Calculated properties

Calculations on H2 adsorbed on amorphous SiO2 with 4.1 OH per nm², carrying the product of O-H* + MoO2Br2 → O-MoO2Br* + HBr (1.45 nm² cell) with transition-state theory on r2SCAN+rVV10 (remark: not checked against measurements; one patch of a glass that a learned potential made; the slab has a lower form) yield a Arrhenius activation energy of molecular desorption (250 °C) of 0.04 eV, a log10 of the prefactor of molecular desorption in s⁻¹ (250 °C) of 13.0, a log10 of the rate constant of molecular desorption in s⁻¹ (150 °C) of 12.6, a log10 of the rate constant of molecular desorption in s⁻¹ (250 °C) of 12.7, a log10 of the rate constant of molecular desorption in s⁻¹ (350 °C) of 12.7 and a log10 of the rate constant of molecular desorption in s⁻¹ (450 °C) of 12.7.
Calculations on the gas-phase reaction [Be(OH)2]2 → 2 Be(OH)2 with a collision-limit estimate on ωB97M-V//PBE0-D3(BJ) (remark: not checked against measurements) yield a log10 of an upper bound on the high-pressure rate constant in s⁻¹ (200 °C) of -4.3, a log10 of an upper bound on the high-pressure rate constant in s⁻¹ (300 °C) of -0.3 and a log10 of an upper bound on the high-pressure rate constant in s⁻¹ (400 °C) of 2.6.
With r2SCAN+rVV10, we obtain for Sr single atom on suspended monolayer h-BN with a single V_N defect (remark: not checked against measurements) a barrier to pass through the sheet from where it lands (from above) of 6.05 eV and a barrier to pass through the sheet from where it lands (from below) of 6.05 eV.
Calculations on the mean line of the regular O atoms inside the amorphous SiO2 in a stack of SiO2/4H-SiC (polar faces, model 4) with PBEsol on HSE06 geometries (remark: one small model of the interface) yield a standard deviation over atoms of the initial-state O 1s shift of 0.15 eV.
With optB88-vdW//rev-vdW-DF2, we obtain for AlBrI2* dissociation to AlBrI* + I* on the (110) face of the γ phase of TiAl, Al-terminated (remark: this method puts whole depositions too far uphill) a reaction energy (each species adsorbed separately) of -0.04 eV.
Calculations on a Ga atom (neighbours O at 1.79, 1.83, 1.91 and 1.91 Å; nearest metal Ga at 2.99 Å; 2.95 Å from the defect) at interstitial H (charge 0; as H on metal; nearest metals Zn at 1.9 Å, Ga at 2.2 Å, Ga at 2.8 Å, Ga at 2.9 Å and Ga at 3.0 Å) in amorphous gallium-zinc oxide (5:1 Ga:Zn) with LAK on r2SCAN geometries (remark: a learned potential made the glass; the isotropic part lacks core polarization; this form is never the stable one in HSE06) yield an isotropic ⁶⁹Ga hyperfine coupling of -18.6 MHz, a principal ⁶⁹Ga hyperfine value (smallest in size) of -17.8 MHz, a principal ⁶⁹Ga hyperfine value (middle in size) of -18.7 MHz and a principal ⁶⁹Ga hyperfine value (largest in size) of -19.2 MHz.
Calculations on the reaction N-H* + Ru(tmm)(CO)3 → N-Ru(CO)3(tmm·H)* (Ru(tmm)(CO)3 = tricarbonyl(trimethylenemethane)ruthenium) at a full inhibitor layer of acetylacetone (enol) (bound by Hacac + NH2* → C5H7O2* + NH3; 3.4 per nm²), less one molecule per cell, on amorphous Si3N4 with 4.3 NH2 and 4.3 NH per nm² (1.16 nm² cell) with ωB97M-V//r2SCAN+rVV10 (remark: not checked against measurements; its edge-sharing tetrahedra may be unusually reactive; one patch of a glass that a learned potential made; the slab has a lower form) yield a transition-state energy (relative to the separated reactants) of 2.32 eV, an activation barrier (from the adsorbed state) of 3.03 eV and a shift of the transition-state energy by the inhibitor (inhibited less uninhibited surface, each at its best site) of 1.77 eV.
With PBEsol on rescaled r2SCAN geometries, we obtain for (0001) cleavage through a layer of interstitial O in hexagonal Ru [P63/mmc] (3.95 O per nm² or 1 per 4 primitive cells of the plane, neutral cell, cut between atomic planes 2.13 Å apart) (remark: not checked against measurements) a change in the rigid work of separation per O atom (from the pure crystal's) of -2.80 eV, a peak traction (in rigid separation, estimated at r2SCAN's peak opening) of 37.5 GPa and a relative change in the peak traction (from the pure crystal's, estimated at r2SCAN's peak opening) of -11.0 %.
Calculations on an O atom (bonded to 2 In and 2 Zn; 3.19 Å from the defect) at interstitial H (charge +1; as a hydroxyl; nearest metals In at 2.6 Å, Zn at 2.6 Å, Ga at 2.7 Å, In at 2.8 Å and Zn at 2.8 Å) in amorphous InGaZnO4 of low density (5.24 g/cm³) with LAK on r2SCAN geometries (remark: such values missed their lab check; a learned potential made the glass) yield a quadrupole coupling C_Q of ¹⁷O of 2.26 MHz.
With rev-vdW-DF2, we obtain for a COH surface species on C54-TiSi2(131) with Si and Ti in the outermost layer (axis lengths a < b < c) a shortest bond from adsorbate C to surface Si of 1.84 Å, a shortest bond from adsorbate C to surface Ti of 2.02 Å, a shortest bond from adsorbate O to surface Ti of 2.18 Å, a C-O bond length within the adsorbate of 1.43 Å and a O-H bond length within the adsorbate of 0.98 Å.
With HSE06 ΔSCF on r2SCAN+rVV10 geometries, we obtain for a surface O atom (bonded to H and Hf, and to Si of the adsorbate; 0.1 Å above the adsorbate-free surface's top heavy atom) beside intact adsorbed SiF4 on hydroxylated monoclinic HfO2(-111) surface (2.3 terminal OH/nm², 2.3 bridging OH/nm²) (coverage 0.76 per nm²) (remark: its lab check passed, but had no case like this) a core-level O 1s binding energy (from the vacuum level of the adsorbate-free surface, calibrated to one measured line) of 537.80 eV and a core-level O 1s binding-energy shift (relative to the substrate's own line) of 2.60 eV.
Calculations on the gas-phase dissociation InMe(vinyl) → InMe + C2H3 with CCSD(T)//ωB97X-D3(BJ) (remark: not checked against measurements) yield a bond dissociation energy at 0 K of 1.39 eV.